First-principles data

Cu(110) (clean surface), tetrakis(dimethylamido)hafnium adsorbed on a full inhibitor layer of butanethiol (bound by BuSH → C4H9S* + ½ H2; 5.6 per nm²), less one molecule per cell,, A = 1.08 nm² per cell by r²SCAN+rVV10 (remark: not checked against measurements) -> molecular adsorption energy (negative if bound) -0.80 eV
a-SiO₂ slab with 4.1 surface OH per nm², MoO2Cl2 adsorbed on a full inhibitor layer of butyl(dimethylamino)dimethylsilane (bound by SiMe2(nBu)(NMe2) + H* → SiC6H15* + C2H7N; 2.1 per nm²), less one molecule per cell,, A = 1.45 nm² per cell by r²SCAN+rVV10 (remark: not checked against measurements; one patch of a glass that a learned potential made; the slab has a lower form) -> molecular adsorption energy (negative if bound) -0.69 eV
Ru(0001) (clean surface), (1-ethyl-1,4-cyclohexadiene)(ethylbenzene)ruthenium adsorbed on a full inhibitor layer of aniline (bound by aniline → C6H6N* + ½ H2; 1.9 per nm²), A = 1.57 nm² per cell by rev-vdW-DF2//r²SCAN+rVV10 (remark: not checked against measurements) -> molecular adsorption energy (negative if bound) -0.94 eV
a-Si₃N₄ with an areal density of 4.3 per nm² for NH₂ and 4.3 per nm² for NH, (cyclopentadienyl)tris(dimethylamido)hafnium adsorbed on a full inhibitor layer of trichloro(propyl)silane (bound by Si(nPr)Cl3 + H* → SiC3H7Cl2* + HCl; 2.6 per nm²), A = 1.16 nm² per cell by rev-vdW-DF2//r²SCAN+rVV10 (remark: not checked against measurements; one patch of a glass that a learned potential made; the slab has a lower form) -> molecular adsorption energy (negative if bound) -0.69 eV
bare Mo(110), tetrakis(dimethylamido)hafnium adsorbed on a full inhibitor layer of acetylacetone (enol) (bound by Hacac → C5H7O2* + ½ H2; 3.3 per nm²), 1.54 nm² cell by rev-vdW-DF2//r²SCAN+rVV10 (remark: not checked against measurements) -> molecular adsorption energy (negative if bound) -0.63 eV
a-Al₂O₃ slab with 7.2 surface OH per nm², MoCl5 adsorbed on a full inhibitor layer of acetic acid (bound by AcOH + OH* → C2H3O2* + H2O; 5.4 per nm²), less one molecule per cell,, A = 1.11 nm² per cell by rev-vdW-DF2//r²SCAN+rVV10 (remark: not checked against measurements; includes a rearrangement of the surface; one patch of a glass that a learned potential made; the reference layer relaxed to a lower form; the slab has a lower form) -> molecular adsorption energy (negative if bound) -1.02 eV
amorphous HfO2 with 6.7 OH per nm², trichloro(cyclopentadienyl)hafnium adsorbed on a full inhibitor layer of bis(dimethylamino)dimethylsilane (bound by SiMe2(NMe2)2 + H* → SiC4H12N* + C2H7N; 1.7 per nm²), 1.19 nm² cell by optB88-vdW//r²SCAN+rVV10 (remark: not checked against measurements; one patch of a glass that a learned potential made) -> molecular adsorption energy (negative if bound) -0.73 eV
AlN(0001), with NH2 on three in four of the top Al atoms and NH3 on the rest, tetrakis(dimethylamido)hafnium adsorbed, 1.00 nm² cell by r²SCAN+rVV10 (remark: not checked against measurements; the polar slab has an unscreened field) -> molecular adsorption energy (negative if bound) -0.78 eV
W(110) (clean surface), Mo(C6H6)2 adsorbed on a full inhibitor layer of butanethiol (bound by BuSH → C4H9* + S* + ½ H2; 2.7 per nm²), A = 1.48 nm² per cell by r²SCAN+rVV10 (remark: not checked against measurements; a structure isn't fully relaxed) -> molecular adsorption energy (negative if bound) -0.80 eV
bare TiN(100) slab, MoCl5 adsorbed on a full inhibitor layer of butyltrihydroxysilane (bound by Si(nBu)(OH)3 → SiC4H11O3* + ½ H2; 5.6 per nm²), less one molecule per cell,, A = 1.78 nm² per cell by rev-vdW-DF2//r²SCAN+rVV10 (remark: not checked against measurements; the adsorbed precursor is ionized, so this holds only at about one per cell) -> molecular adsorption energy (negative if bound) -1.21 eV